Simulation summary

* Mg2SnS3 in P-3m1, No. 164, Br dopant on a S site (next to 3 Mg and 3 Sn), 1 in 27: DFT (LDA) (remark: doubtful) net spin moment of the cell 0.287 μB, largest spin moment on one atom 0.049 μB
* manganese aluminate spinel in Fd-3m, No. 227, neutral Al-site vacancy, 56-atom cell: DFT (r2SCAN) (remark: doubtful) net spin moment of the cell 0.002 μB, largest spin moment on one atom 3.865 μB
* Mg3Sb2 in P-3m1, neutral F interstitial, 30-atom cell: DFT (PBEsol) (remark: doubtful: the moment doesn't fit the electron count, so bands are partly filled on this k-mesh) net spin moment of the cell 0.514 μB, largest spin moment on one atom 0.048 μB
* MoTiS3Te in P3m1, No. 156, Sb dopant on a S site (site 1 of 3), 16.7% Sb: DFT (LDA) net spin moment of the cell 0.001 μB, largest spin moment on one atom 0.000 μB
* ordered Ge1.5Si1.5N4 in P-6, No. 174, O dopant on a N site (next to 3 Ge), 1 in 16: vdW-DF-cx (remark: doubtful) net spin moment of the cell 0.499 μB, largest spin moment on one atom 0.059 μB
* GeSiO4 in Cmmm, neutral Si vacancy, 24-atom cell: DFT (r2SCAN) net spin moment of the cell 3.968 μB, largest spin moment on one atom 0.483 μB
* rock-salt gadolinium antimonide, Pb dopant on a Sb site, 1 in 16: DFT (r2SCAN) (remark: doubtful) net spin moment of the cell 112.1 μB
* AlP in Imm2, neutral P vacancy, under -1% of biaxial strain in the (110) plane, 32-atom cell: PBEsol+D3(BJ) net spin moment of the cell 1 μB, largest spin moment on one atom 0.076 μB
* ordered AgIn0.5Ga0.5Te2 in I-4, No. 82, Sn dopant on a Ga site, 1 in 5: DFT (r2SCAN) (remark: doubtful: the moment doesn't fit the electron count, so bands are partly filled on this k-mesh) net spin moment of the cell 0.750 μB, largest spin moment on one atom 0.093 μB
* ordered ScGa0.5Al0.5O3 in R3, No. 146, neutral Sc-site vacancy (site 2 of 2), 40-atom cell: PBE+rVV10L net spin moment of the cell 2.999 μB, largest spin moment on one atom 0.337 μB
* CsYCdSe3 in Cmcm, No. 63, neutral Cd-site vacancy, 36-atom cell: DFT (PBEsol) (remark: doubtful: the moment doesn't fit the electron count, so bands are partly filled on this k-mesh) net spin moment of the cell 1.696 μB, largest spin moment on one atom 0.243 μB
* ScVSi2S2 in P4mm, No. 99, In dopant on a Si site, 1 in 8: DFT (PBEsol) (remark: doubtful) net spin moment of the cell 1.434 μB
* ordered Mg0.5Cd0.5SnO3 in R3, No. 146, Cu dopant on a Mg site, 1 in 4: DFT (PBEsol) net spin moment of the cell 1 μB, largest spin moment on one atom 0.588 μB
* ordered In0.5Ga0.5Se in P-3m1, No. 164, Cd dopant on an In site, 1 in 8: PBE+D3(BJ) (remark: doubtful: the moment doesn't fit the electron count, so bands are partly filled on this k-mesh) net spin moment of the cell 0.554 μB, largest spin moment on one atom 0.030 μB
* ScBiAl2O6 in R3, No. 146, Ge dopant on a Bi site, 1 in 4: DFT (PBE) net spin moment of the cell 0.999 μB, largest spin moment on one atom 0.287 μB
* GeSSe in Cc, No. 9, Sb dopant on a Se site, 8.33% Sb: DFT (PBE) net spin moment of the cell 1 μB, largest spin moment on one atom 0.253 μB
* Al2SeS, As substituting for Se in a sheet, 1 in 9: HSE06@PBE (remark: doubtful) net spin moment of the cell 1 μB
* ordered In0.8Al0.2P0.6As0.4 in R3m, No. 160, C dopant on a P site (next to 3 Al and 1 In), 16.7% C: PBE+D4 (remark: doubtful) net spin moment of the cell 0.197 μB, largest spin moment on one atom 0.348 μB
* HgMnO3 in Pm-3m, No. 221, Ag dopant on a Hg site, 25% Ag: DFT (PBE) net spin moment of the cell 11.04 μB, largest spin moment on one atom 2.259 μB
* Cs2SiF6 (cesium hexafluorosilicate) in Fm-3m, No. 225, neutral F-site vacancy, 36-atom cell: WC net spin moment of the cell 1 μB, largest spin moment on one atom 0.526 μB
* KCl (potassium chloride) in Immm, No. 71, neutral K-site vacancy, under -1% of biaxial strain in the (110) plane, 32-atom cell: DFT (r2SCAN) net spin moment of the cell 0.955 μB, largest spin moment on one atom 0.117 μB
* PbSn3O8 in Cmmm, No. 65, neutral Sn-site vacancy (site 2 of 2), 24-atom cell: DFT (PBE) net spin moment of the cell 4 μB, largest spin moment on one atom 0.647 μB
* ordered Mg0.25Cd0.25Zn0.5O in Pm, No. 6, P dopant on an O site (next to 1 Cd, 2 Mg and 1 Zn), 1 in 16: DFT (PBEsol) net spin moment of the cell 1 μB, largest spin moment on one atom 0.227 μB
* spinel MnRh2O4, neutral Rh-site vacancy, 28-atom cell: DFT (PBEsol) (remark: doubtful) net spin moment of the cell 0.015 μB, largest spin moment on one atom 4.014 μB
* SnWO5 in Pm, V substituting for W (site 1 of 2), 1 in 4: vdW-DF-cx (remark: doubtful: the moment doesn't fit the electron count, so bands are partly filled on this k-mesh) net spin moment of the cell 0.803 μB, largest spin moment on one atom 0.113 μB
* NbFeB in P31m, No. 157, neutral Fe-site vacancy, 27-atom cell: DFT (PBE) (remark: doubtful) net spin moment of the cell 3.657 μB
* ScAl3O6 in R3, No. 146, F dopant on an O site (site 1 of 2), 1 in 24: DFT (PBEsol) net spin moment of the cell 0.926 μB, largest spin moment on one atom 0.169 μB
* GeCrTe3, Al dopant on a Ge site in a sheet, 1 in 6: DFT (PBE) (remark: doubtful: the moment doesn't fit the electron count, so bands are partly filled on this k-mesh) net spin moment of the cell 18 μB, largest spin moment on one atom 3.044 μB
* titanium dioxide(B) in C2/m, No. 12, N dopant on an O site (site 3 of 4), 6.25% N: DFT (r2SCAN) net spin moment of the cell 1 μB, largest spin moment on one atom 0.588 μB
* Pb3Se2Te in C2/m, No. 12, Ga dopant on a Pb site (site 2 of 2), 1 in 15: AM05 (remark: doubtful) net spin moment of the cell 0.007 μB, largest spin moment on one atom 0.001 μB
* Mg2GeSiN4 in Pc, Ga substituting for Si, 1 in 4: DFT (r2SCAN) net spin moment of the cell 0.999 μB, largest spin moment on one atom 0.159 μB
* MoSSe in P-6m2, No. 187, As dopant on a Se site (site 1 of 2), 1 in 12: PBE0 (remark: doubtful) net spin moment of the cell 0.001 μB, largest spin moment on one atom 0.001 μB